First-principles data

formula	symmetry	case	experiment	method	remark	result
bixbyite In2O3	Ia-3	Re substituting for In (site 1 of 2), 1 in 16	undoped In2O3 (Ia-3): band gap 2.62 eV (single crystal, indirect forbidden transition, optical absorption)	PBEsol	doubtful: the moment doesn't fit the electron count, so bands are partly filled on this k-mesh	calculated largest eigenvalue gap in the neighborhood of the Fermi level 1.071 eV; calculated HOMO-LUMO gap 0.000 eV
fluorite-type Al<sub>2</sub>Pt	No. 225	(311) facet, 14.2 Å film	-	BEEF-vdW	-	work function φ 4.58 eV
Co<sub>7</sub>Mn	No. 225	neutral cobalt-on-manganese antisite, 32-atom cell, Co-rich	-	PET-OMat-S (machine-learned potential)	-	E<sub>f</sub> 0.14 eV
Ti<sub>3</sub>LiO<sub>6</sub>	No. 146	neutral lithium-on-titanium antisite (site 3 of 3), 40-atom cell, from the pure elements	-	mBEEF	doubtful: it includes the strain energy of another functional's geometry	E<sub>f</sub> 0.17 eV
Hf2TiPt9	P4/mmm	neutral N interstitial, 24-atom cell, from the pure elements	-	TM	doubtful: it includes the strain energy of another functional's geometry	E<sub>f</sub> 2.37 eV
FrLiHgSe2	I-4m2	Bi substituting for Se, 1 in 10	-	HSE06	-	calculated largest eigenvalue gap in the neighborhood of the Fermi level 1.131 eV; calculated HOMO-LUMO gap 1.131 eV; net magnetic moment of the simulation cell (spin only) 1 μB; highest spin moment of any atom 0.388 μB
IrCu8	I4/mmm	-	-	r2SCAN	-	a-axis length 7.635 Å; cell parameter along the c axis 3.662 Å; theoretical density 10.90 g/cm3; mean distance to the closest neighbouring atom 2.517 Å; minimum distance between any two atoms 2.497 Å
Ir<sub>7</sub>Fe	No. 139	-	-	r2SCAN	-	density of electronic states g(E) within roughly 0.4 eV on either side of the Fermi level 0.816 states/eV per atom; highest spin moment of any atom 3.322 μB
CoNb<sub>2</sub>	No. 140	(101) facet, 9.6 Å film	-	r²SCAN+rVV10	-	E<sub>surf</sub> 3.03 J m-2
CdCN<sub>2</sub>	No. 166	-	-	r2SCAN	-	formation enthalpy -0.05 eV atom⁻¹
6H-ZnS	P63mc	Re substituting for Zn (site 1 of 3), 1 in 18	-	r2SCAN	-	net magnetic moment of the simulation cell (spin only) 1 μB; highest spin moment of any atom 0.577 μB
TaWSSe3	Cm	-	-	vdW-DF	-	density of electronic states g(E) within roughly 0.4 eV on either side of the Fermi level 0.370 states/eV per atom
Heusler Co<sub>2</sub>FeGe	-	silver on the germanium site, 1 in 8	-	PBEsol	-	density of electronic states g(E) within roughly 0.4 eV on either side of the Fermi level 0.943 states/eV per atom; spin polarisation of the electronic states near the Fermi level -57.99 %; net magnetic moment of the simulation cell (spin only) 43.26 μB; highest spin moment of any atom 2.860 μB
W<sub>2</sub>GaCuO<sub>8</sub>	No. 15	nitrogen on the oxygen site (next to 1 Cu and 2 W), 1 in 32	-	PBEsol	-	substitution energy E<sub>sub</sub> 3.22 eV
CrLi<sub>2</sub>Cl<sub>4</sub>	No. 15	-	-	HSE06	not the ground state	calculated HOMO-LUMO gap 3.234 eV; highest spin moment of any atom 3.723 μB
HgCu<sub>2</sub>GeSSe<sub>3</sub>	No. 8	zinc on the copper site, 1 in 8	-	PBEsol	-	substitution energy E<sub>sub</sub> -0.17 eV
BiCuO<sub>3</sub>	No. 14	-	-	HSE06	-	minimum distance between any two atoms 1.792 Å
Ag<sub>5</sub>ScY<sub>4</sub>	No. 123	(110) facet, 9.9 Å film	-	HSE03	-	calculated band gap 0.00 eV
VS<sub>2</sub>N<sub>3</sub>Cl<sub>2</sub>	No. 2	neutral vacant nitrogen site (next to 2 S), 32-atom cell, from the pure elements	-	r²SCAN+D3(BJ)	-	E<sub>f</sub> -0.30 eV
Rb2AsOF5	I4mm	(100) surface, 11.8 Å film	-	r²SCAN+D3(BJ)	-	CBM depth below vacuum 2.40 eV
CdSe	No. 136	(001) facet, 4.3 Å film	bulk CdSe (hexagonal, P63mc): band gap 1.7 eV	HSEsol	-	calculated direct band gap 3.244 eV
AuPdCa<sub>2</sub>	-	thin film exposing the (010) face, about 9 Å thick (on the ordered crystal's own axes), with Zn for the outermost Au	-	LDA	-	calculated band gap 0.00 eV
Ti<sub>5</sub>TaO<sub>12</sub>	No. 12	neutral vacant titanium site (site 1 of 3), 36-atom cell	-	PBEsol	-	density of electronic states g(E) within roughly 0.4 eV on either side of the Fermi level 0.400 states/eV per atom
NiPt<sub>2</sub>PdGe<sub>2</sub>	No. 156	(11-20) facet, 6.0 Å film	-	HSE06	doubtful: it includes the strain energy of another functional's geometry	E<sub>surf</sub> 1.53 J m-2
HfFeB4	Cmmm	(010) surface, 9.0 Å film	-	HSE06	doubtful: it includes the strain energy of another functional's geometry	E<sub>surf</sub> 3.07 J m-2
MnTe<sub>2</sub>S<sub>6</sub>	No. 12	-	-	r2SCAN	-	net spin moment 0.33 μB/atom
Ni<sub>3</sub>PtCo<sub>2</sub>Fe<sub>2</sub>	No. 25	-	-	PBEsol	-	density of electronic states g(E) within roughly 0.4 eV on either side of the Fermi level 0.863 states/eV per atom; spin polarisation of the electronic states near the Fermi level -44.59 %; highest spin moment of any atom 2.903 μB
GaZnPdRh	-	thin film exposing the (110) face, about 8 Å thick	-	HSE06	-	calculated band gap 0.00 eV
In<sub>2</sub>Mg<sub>7</sub>	No. 162	neutral hydrogen interstitial, 27-atom cell	-	WC	-	density of electronic states g(E) within roughly 0.4 eV on either side of the Fermi level 0.387 states/eV per atom
Sc<sub>4</sub>GeTe<sub>4</sub>	No. 12	bismuth on the tellurium site (4-fold site), 1 in 24	-	LDA	doubtful: it includes the strain energy of another functional's geometry	substitution energy E<sub>sub</sub> 1.85 eV
KHBr2	I4/mcm	Se substituting for Br, 1 in 16	-	optB86b-vdW	doubtful: it includes the strain energy of another functional's geometry	substitution energy E<sub>sub</sub> 2.63 eV
Bi<sub>3</sub>SbS<sub>3</sub>Te<sub>3</sub>	No. 8	phosphorus on the sulfur site (next to 3 Bi), 1 in 9	-	PET-OMat-S (machine-learned potential)	doubtful: it includes the strain energy of another functional's geometry	substitution energy E<sub>sub</sub> 1.27 eV